DFT results

Calculations on monoclinic Tl<sub>3</sub>Sc<sub>2</sub>SbS<sub>6</sub> [C2/m, No. 12] with r2SCAN shifted to the HSE06 gap yield a long-wavelength refractive index of 3.15, a high-frequency relative permittivity of 9.90, a refractive index n (λ = 589 nm) of 3.73, a Δn (long-wavelength limit) of 0.032, a Δn at 589 nm of 0.336 and a direct-transition absorption onset at α = 1 × 10⁴ cm⁻¹ of 1.60 eV. With r2SCAN+rVV10 shifted to the HSE06 gap, we obtain for triclinic C<sub>10</sub>H<sub>13</sub>Cl<sub>2</sub>NO<sub>4</sub> [P-1, No. 2] a long-wavelength refractive index of 1.79, a high-frequency relative permittivity of 3.21, a refractive index n (λ = 589 nm) of 1.92, a Δn (long-wavelength limit) of 0.472, a Δn at 589 nm of 0.603 and a direct-transition absorption onset at α = 1 × 10⁴ cm⁻¹ of 2.30 eV. With r2SCAN+rVV10 shifted to the HSE06 gap, we obtain for orthorhombic K<sub>2</sub>AgCaCl<sub>5</sub> [Cmc2<sub>1</sub>, No. 36] a long-wavelength refractive index of 1.69, a high-frequency relative permittivity of 2.86, a refractive index n (λ = 589 nm) of 1.71, a Δn (long-wavelength limit) of 0.004, a Δn at 589 nm of 0.005 and a reciprocal dispersive power of 43. Calculations on orthorhombic Rb<sub>6</sub>Pd<sub>3</sub>Br<sub>4</sub>Cl<sub>8</sub> [Amm2, No. 38] with r2SCAN+rVV10 shifted to the HSE06 gap yield a long-wavelength refractive index of 1.74, a high-frequency relative permittivity of 3.04, a refractive index n (λ = 589 nm) of 1.79, a Δn (long-wavelength limit) of 0.231, a Δn at 589 nm of 0.279 and a reciprocal dispersive power of 21. Calculations on Y3Ag4InS8 [R-3m] with r2SCAN+rVV10 shifted to the HSE06 gap yield a long-wavelength refractive index of 2.77, a high-frequency relative permittivity of 7.65, a refractive index n (λ = 589 nm) of 2.96, a Δn (long-wavelength limit) of 0.108, a Δn at 589 nm of 0.158 and a direct-transition absorption onset at α = 1 × 10⁴ cm⁻¹ of 1.40 eV. Calculations on SrScPO [Pmc21] with r2SCAN shifted to the HSE06 gap yield a long-wavelength refractive index of 2.36, a high-frequency relative permittivity of 5.55, a refractive index n (λ = 589 nm) of 2.62, a Δn (long-wavelength limit) of 0.290, a Δn at 589 nm of 0.436 and a direct-transition absorption onset at α = 1 × 10⁴ cm⁻¹ of 2.47 eV. With r2SCAN shifted to the HSE06 gap, we obtain for LiZn4P3 [R-3m] a long-wavelength refractive index of 3.22, a high-frequency relative permittivity of 10.3, a refractive index n (λ = 589 nm) of 3.78, a Δn (long-wavelength limit) of 0.052, a Δn at 589 nm of 0.003 and a direct-transition absorption onset at α = 1 × 10⁴ cm⁻¹ of 2.20 eV. Calculations on CsRhTe2 [R-3m] with r2SCAN shifted to the HSE06 gap + spin-orbit coupling yield a long-wavelength refractive index of 3.56, a high-frequency relative permittivity of 12.7, a refractive index n (λ = 589 nm) of 3.87, a Δn (long-wavelength limit) of 0.806, a Δn at 589 nm of 0.600 and a direct-transition absorption onset at α = 1 × 10⁴ cm⁻¹ of 1.12 eV. Calculations on hexagonal InAlO<sub>3</sub> [P6<sub>3</sub>/mmc, No. 194] with r2SCAN shifted to the HSE06 gap yield a long-wavelength refractive index of 1.85, a high-frequency relative permittivity of 3.41, a refractive index n (λ = 589 nm) of 1.87, a Δn (long-wavelength limit) of 0.043, a Δn at 589 nm of 0.042 and a reciprocal dispersive power of 44. Calculations on orthorhombic Ba<sub>5</sub>Ga<sub>4</sub>Se<sub>10</sub> [Fmm2, No. 42] with r2SCAN+rVV10 shifted to the HSE06 gap yield a long-wavelength refractive index of 2.48, a high-frequency relative permittivity of 6.17, a refractive index n (λ = 589 nm) of 2.65, a Δn (long-wavelength limit) of 0.033, a Δn at 589 nm of 0.044 and a reciprocal dispersive power of 11. Calculations on monoclinic Cs<sub>2</sub>KTlO<sub>3</sub> [C2/m, No. 12] with r2SCAN+rVV10 shifted to the HSE06 gap yield a long-wavelength refractive index of 1.90, a high-frequency relative permittivity of 3.61, a refractive index n (λ = 589 nm) of 1.98, a Δn (long-wavelength limit) of 0.095, a Δn at 589 nm of 0.116 and a reciprocal dispersive power of 12. With r2SCAN shifted to the HSE06 gap, we obtain for tetragonal AcBiV<sub>2</sub>O<sub>8</sub> [I-4m2, No. 119] a long-wavelength refractive index of 2.11, a high-frequency relative permittivity of 4.44, a refractive index n (λ = 589 nm) of 2.17, a Δn (long-wavelength limit) of 0.199, a Δn at 589 nm of 0.222 and a reciprocal dispersive power of 24. Calculations on monoclinic Tl<sub>2</sub>Rh<sub>2</sub>PuO<sub>6</sub> [C2/m, No. 12] with r2SCAN shifted to the HSE06 gap yield a long-wavelength refractive index of 2.74, a high-frequency relative permittivity of 7.52, a refractive index n (λ = 589 nm) of 2.29, a Δn (long-wavelength limit) of 0.298, a Δn at 589 nm of 0.232 and a direct-transition absorption onset at α = 1 × 10⁴ cm⁻¹ of 1.71 eV. Calculations on monoclinic Fr<sub>5</sub>BrF<sub>4</sub> [C2/m, No. 12] with r2SCAN+rVV10 shifted to the HSE06 gap yield a long-wavelength refractive index of 1.64, a high-frequency relative permittivity of 2.70, a refractive index n (λ = 589 nm) of 1.66, a Δn (long-wavelength limit) of 0.014, a Δn at 589 nm of 0.015 and a reciprocal dispersive power of 52. Calculations on PbMnCl6 [C2/c] with r2SCAN+U+rVV10 shifted to the HSE06 gap yield a long-wavelength refractive index of 2.30, a high-frequency relative permittivity of 5.28, a refractive index n (λ = 589 nm) of 2.84, a Δn (long-wavelength limit) of 0.053, a Δn at 589 nm of 0.437 and a direct-transition absorption onset at α = 1 × 10⁴ cm⁻¹ of 2.07 eV. Calculations on Co6OF11 [P1] with r2SCAN+U shifted to the HSE06 gap yield a long-wavelength refractive index of 1.67, a high-frequency relative permittivity of 2.80, a refractive index n (λ = 589 nm) of 1.74, a Δn (long-wavelength limit) of 0.240, a Δn at 589 nm of 0.349 and a reciprocal dispersive power of 9.7.